Simulation summary

pyrite-type MgTe2 [Pa-3], (110) surface, ending in MgTe2 (out of Mg2Te2) over Te, from the bulk band edges by r2SCAN+rVV10 => electron affinity 3.98 eV
calcium iron nitride Ca3Fe3N5 [P-1], (1 0 -1) face, Ca termination above Fe by r2SCAN meta-GGA => moment within spheres of topmost atoms (Fe) 1.81 μB
strontium magnesium platinum oxide Sr3MgPtO6 [R-3c], O-site vacancy by DD-RSH-CAM (remark: further charges may be stable) => transition level above valence band (+2/+1) 1.23 eV, transition level below conduction band (+2/+1) 4.90 eV, transition level above valence band (+1/0) 2.45 eV, transition level below conduction band (+1/0) 3.69 eV
AsO2 [Pnma] by r2SCAN+rVV10 => exfoliation energy 58.4 meV/Å², exfoliation energy 185 meV/atom, layer ionisation energy 9.01 eV, layer electron affinity 4.55 eV, layer thickness between outermost nuclei 5.49 Å